1. Fe2W5MoS8 in P1, No. 1: HSE06 (remark: doubtful: the cells may be in different spin or electronic states, so their differences needn't come from the stated change) maximum local spin moment 3.559 μ_B
2. hollandite-type MnO2, (110) surface plane, 20.6 Å film: HISS (remark: not the ground state) maximum local spin moment 2.803 μ_B
3. WV3SeTe7 in R3m, neutral V vacancy (site 2 of 3), 36-atom cell: rVV10 maximum local spin moment 1.031 μ_B
4. Na2NiO2 in Cmc21, Cr substituting for Ni, 1 in 6: r2SCAN (remark: doubtful) maximum local spin moment 3.005 μ_B
5. OsFrF6 in R-3, No. 148: BEEF-vdW maximum local spin moment 2.214 μ_B
6. FeUBa3Se6 in R-3c, No. 167: HSE06 (remark: not the ground state) maximum local spin moment 3.506 μ_B
7. hexagonal TbH3O3 in P63/m: PBEsol maximum local spin moment 5.879 μ_B
8. VRb2F2Cl4 in C2/m, No. 12, (110) surface plane, 5.6 Å film: r2SCAN maximum local spin moment 0.802 μ_B